Calculated properties

- Bi3Li3Te2O12 (Ia-3d): r²SCAN electron self-trapping energy 1.24 eV, depth of the self-trapped electron's level 2.81 eV, self-trapping energy of an electron on a metal or metalloid 1.24 eV
- AlSc3O6 (R-3): r²SCAN electron self-trapping energy 0.25 eV, depth of the self-trapped electron's level 0.82 eV, depth of the level of an electron self-trapped on Sc 0.82 eV
- TiBe2O4 (R-3): r²SCAN electron self-trapping energy 0.89 eV, depth of the self-trapped electron's level 1.96 eV, depth of the level of an electron self-trapped on Ti 1.96 eV
- Ba2PbTiO6 (Pm): r²SCAN (remark: no self-trapped carrier was found) electron self-trapping energy 0.00 eV